Calculated properties

Crystal; Symmetry; Case; Method; Remark; Hall carrier concentration nH at 295 K (from the magnitude of the mean RH) [×10²² cm⁻³]; Hall mobility per nm of mean free path at 295 K [cm² V⁻¹ s⁻¹]
BaPtSb; P-6m2; r2SCAN structure; LAK + Boltzmann transport with a constant mean free path; "the same calculation in r2SCAN missed its lab check; without dispersion, so weakly bound layers or chains may lie too far apart; so anisotropic that a polycrystal's value can lie far from the mean"; 0.933; 3.67